Simulation summary

Sb_2 cluster on Ru(0001) fully covered with H occupying the fcc hollow sites, without surface reaction / r²SCAN+rVV10 (remark: this method missed its lab check) / heaped or upright form energy, taken relative to the flat-lying form 2.51 eV
Co_4 on clean AlN(10-10), without surface reaction / HSE06+D3(BJ)//r²SCAN+rVV10 (remark: the same calculation in r2SCAN+rVV10 missed its lab check; the program warned about an electronic state) / heaped or upright form energy, taken relative to the flat-lying form 0.51 eV
Re_5 on clean RuAl(110), without surface reaction / r²SCAN+rVV10 (remark: this method missed its lab check; the slab's magnetism may be an artefact) / heaped or upright form energy, taken relative to the flat-lying form 0.25 eV
Ir_n (n = 4) on a fluorinated α-Al2O3(0001) slab with 15.3 bridging F per nm², without surface reaction / DFT (PBEsol) (remark: the same calculation in r2SCAN+rVV10 missed its lab check; the program warned about an electronic state) / heaped or upright form energy, taken relative to the flat-lying form -0.17 eV
Nb_5 cluster on the clean Ti-terminated TiN(111) surface, without surface reaction / r²SCAN+rVV10 (remark: this method missed its lab check; the program warned about an electronic state; the slab's magnetism may be an artefact) / heaped or upright form energy, taken relative to the flat-lying form 1.02 eV
Zn_5 on clean MgO(100), without surface reaction / DFT (PBEsol) (remark: the same calculation in r2SCAN+rVV10 missed its lab check; a larger cell may hold a lower, longer shape) / heaped or upright form energy, taken relative to the flat-lying form -0.25 eV
a 6-atom Mn cluster on β-Si3N4(10-10) with 4.5 NH2 and 4.5 NH per nm², unreacted with the surface / HSE06+D3(BJ)//r²SCAN+rVV10 (remark: the same calculation in r2SCAN+rVV10 missed its lab check; its magnetic state differs between methods; the flat form isn't level) / heaped or upright form energy, taken relative to the flat-lying form -1.88 eV
adsorbed Sb5 cluster on fully H-capped 4H-SiC(0001) (one Si–H bond per top-layer Si), without surface reaction / rev-vdW-DF2 (remark: the same calculation in r2SCAN+rVV10 missed its lab check) / heaped or upright form energy, taken relative to the flat-lying form -0.86 eV
In_6 on clean RuO2(110), without surface reaction / DFT (PBEsol) (remark: the same calculation in r2SCAN+rVV10 missed its lab check; a larger cell may hold a lower, longer shape; the slab's magnetism may be an artefact) / heaped or upright form energy, taken relative to the flat-lying form 0.35 eV
a 4-atom Zn cluster on monolayer 1T-SnS2, unreacted with the surface / r²SCAN+rVV10 (remark: this method missed its lab check; the flat form isn't level) / heaped or upright form energy, taken relative to the flat-lying form 0.19 eV
cluster of 4 Sb atoms on W(110) precovered with 0.5 ML of O at threefold sites in a (2×1) pattern, without surface reaction / r²SCAN+rVV10 (remark: this method missed its lab check; a larger cell may hold a lower, longer shape; the flat form isn't level) / heaped or upright form energy, taken relative to the flat-lying form 0.94 eV
adsorbed Nb cluster of size n = 4 on Ti(0001), without surface reaction / DFT (PBEsol) (remark: the same calculation in r2SCAN+rVV10 missed its lab check; the program warned about an electronic state; the slab's magnetism may be an artefact) / heaped or upright form energy, taken relative to the flat-lying form 1.44 eV